{"compound": "bare Ru(0001) surface", "system": "reaction Ru(tmm)(CO)3 → Ru(tmm)(CO)2* + CO* (Ru(tmm)(CO)3 = tricarbonyl(trimethylenemethane)ruthenium) at a full inhibitor layer of 1,3-diisopropylimidazol-2-ylidene (bound by IiPr → C9H15N2* + ½ H2; 1.9 per nm²), less one molecule per cell,, 1.57 nm² of surface per supercell", "method": "rev-vdW-DF2//r2SCAN+rVV10", "remark": "not checked against measurements", "reaction energy before product desorption, relative to the separated reactants [eV]": -3.60}
{"compound": "methylated amorphous SiO2 (a model of SiOCH), with 2.8 Si-CH3 and 1.4 OH per nm²", "system": "reaction [C9H17N2]* + Ru(tmm)(CO)3 → [C9H17N2]Ru(tmm)(CO)2* + CO (Ru(tmm)(CO)3 = tricarbonyl(trimethylenemethane)ruthenium) at a full inhibitor layer of 1,3-diisopropylimidazol-2-ylidene (bound by IiPr + H* → C9H17N2*; 0.7 per nm²), 1.45 nm² cell, gas at 10 Pa", "method": "transition-state theory on optB88-vdW//r2SCAN+rVV10", "remark": "not checked against measurements; a higher saddle may lie on the way; a product has no bond to the surface, and might desorb; an upper limit; from a constrained structure, not a true saddle; one patch of a glass that a learned potential made; the slab may have a lower form; with estimated vibrations", "log10 kr (reverse reaction, kr in s⁻¹) at 250 °C": 7.0}
{"compound": "bare Cu(111) surface", "system": "tris(dimethylamino)silane adsorbed on a full inhibitor layer of aniline (bound by aniline → C6H6N* + ½ H2; 5.4 per nm²), 1.48 nm² of surface per supercell", "method": "rev-vdW-DF2//r2SCAN+rVV10", "remark": "not checked against measurements", "non-dissociative adsorption energy (negative if bound) [eV]": -0.38}
{"compound": "amorphous HfO2 with 6.7 OH/nm²", "system": "tetrakis(dimethylamido)hafnium adsorbed on a full inhibitor layer of HCOOH (bound by HCOOH + OH* → CHO2* + H2O; 6.7 per nm²), less one molecule per cell,, 1.19 nm² of surface per supercell", "method": "rev-vdW-DF2//r2SCAN+rVV10", "remark": "not checked against measurements; one patch of a glass that a learned potential made", "non-dissociative adsorption energy (negative if bound) [eV]": -1.04}
{"compound": "bare W(110)", "system": "tetrakis(dimethylamido)hafnium adsorbed on a full inhibitor layer of 1-hexene (bound by BuCHCH2 → C6H11* + ½ H2; 3.4 per nm²), less one molecule per cell,, 1.48 nm² cell", "method": "optB88-vdW//r2SCAN+rVV10", "remark": "not checked against measurements", "non-dissociative adsorption energy (negative if bound) [eV]": -1.16}
{"compound": "Si0.5Ge0.5(100)-(2×1) slab with one H adsorbed on each atom of the surface dimers", "system": "reaction Ge-H* + MoF6 → Ge-MoF5* + HF, 1.22 nm² periodic slab, gas held at 10 Pa", "method": "transition-state theory on optB88-vdW//r2SCAN+rVV10", "remark": "r2SCAN+rVV10 missed its lab check on sticking probabilities; a higher saddle may lie on the way; an electron probably moves on adsorption; one random arrangement of the alloy; the path was followed in a higher electronic state; with estimated vibrations", "log10 of the net rate per site in s⁻¹ at 150 °C, for this reaction in the absence of competing ones": -9.2, "log10 of the net rate per site in s⁻¹ at 250 °C, for this reaction in the absence of competing ones": -7.5, "log10 of the net rate per site in s⁻¹ at 350 °C, for this reaction in the absence of competing ones": -6.2, "log10 of the net rate per site in s⁻¹ at 450 °C, for this reaction in the absence of competing ones": -5.3}
{"compound": "clean TiN(100)", "system": "inhibitor layer of acetone (bound by acetone → C3H5O* + ½ H2), 1.78 nm² of surface per supercell", "method": "RPBE//r2SCAN+rVV10", "remark": "r2SCAN+rVV10 missed its lab check on layers' densities and losses", "reaction energy per molecule for raising the grafting density from 0 to 0.6 nm⁻² [eV]": -0.14}
{"compound": "a-MoO3:OH (4.1 nm⁻², Mo native-oxide model) after MoOF4 chemisorption, O-H* + MoOF4 → O-MoOF3* + HF", "system": "reaction MoOF3* + H2 → MoHOF2* + HF, 1.46 nm² of surface per supercell", "method": "r2SCAN+rVV10", "remark": "not checked against measurements; from a constrained structure, not a true saddle; one patch of a glass that a learned potential made; the precursor's own reaction is doubtful", "ΔE‡ relative to the separated reactants [eV]": 1.33}